DFT results

Compound & Space group & Method & Result \\
\hline
Hf$_{2}$FeAg & P4/mmm & r2SCAN & maximum sphere-projected spin moment 1.71 μB \\
CoAgAl$_{2}$ & P4/mmm & r2SCAN & maximum sphere-projected spin moment 0.82 μB \\
Y$_{2}$CuGe$_{2}$O$_{8}$ & Cm & r²SCAN+U & maximum sphere-projected spin moment 0.68 μB; energy change from the most favourable altermagnetic order to the most favourable competing order -0.2 meV per magnetic atom \\
Ce6NiBr10 & P-1 & r²SCAN+rVV10 & maximum sphere-projected spin moment 1.10 μB \\
NiRh6Pt & C2/m & r2SCAN & maximum sphere-projected spin moment 0.94 μB \\
BaMnO$_{2}$Se & Cmcm & r2SCAN & maximum sphere-projected spin moment 2.55 μB \\
MnZr2Se4 & C2/m & r2SCAN & maximum sphere-projected spin moment 4.16 μB \\
CuCrW$_{2}$O$_{8}$ & C2/c & r²SCAN+U & maximum sphere-projected spin moment 2.42 μB \\